Calculated properties

Pa-3 CuS2(100) on I4/mcm CuAl2(110) / r²SCAN+rVV10 / work of separation W_sep 2.77 J/m^2 / shortest interatomic distance across the interface 2.19 Å / work function of the film minus that of the substrate 0.84 eV
Ti₃B₄ (001)/WC (101̄0) interface / r²SCAN+rVV10 / work of separation W_sep 4.22 J/m^2 / shortest interatomic distance across the interface 1.72 Å / work function of the film minus that of the substrate -1.77 eV
CuAlTe₂ (110)/cubic SrZrO₃ (110) interface / r²SCAN+rVV10 / work of separation W_sep 1.41 J/m^2 / shortest interatomic distance across the interface 1.76 Å / interface dipole (ID) 1.40 eV
TiN (001) coating on Al-terminated 211 MAX-structured V₂AlC (0001) / r²SCAN+rVV10 / work of separation W_sep 1.51 J/m^2 / min(W_sep, 2γ_metal) 1.51 J/m^2 / contact angle 99 degrees / equilibrium interface separation deq 2.38 Å